Calculated properties

compound & space group & theory & average Bi Bader charge [e] & average Fe Bader charge [e] & average O Bader charge [e] \\
\hline
Bi$_{25}$FeO$_{39}$ (bismuth iron oxide) & P1, triclinic & r2SCAN+U & 1.87 & 1.77 & -1.24 \\